Computed values

H-terminated Si(100)-(2×1) (one H per dimer atom), band of the antisymmetric deformation of CH3 bonded to Si (6 modes per cell) at the reacting site after the step Si-H* + SiMe3Cl → Si-SiMe3* + HCl, 1.2 nm² cell by DFT-PBEsol (remark: not checked against measurements; the product may have lower forms) -> IR intensity per cell with the field normal to the surface 5.4 km/mol
amorphous SiO$_{2}$ with a surface OH density of 4.1 nm⁻², band of the Mo-Cl stretch of Cl bonded to Mo (mixed with the skeletal bend at Mo bonded to three Cl and two O; one mode per cell) at the reacting site after the step O-H* + O-MoCl4* → (O)2MoCl3* + HCl (earlier: MoCl5 binds at O-H and loses Cl as HCl), 1.5 nm² cell by DFT-PBEsol (remark: not checked against measurements; one small patch, and a learned potential made the glass; the product may have lower forms; less sure, as it couples to atoms that were held) -> IR intensity per cell with the field normal to the surface 27 km/mol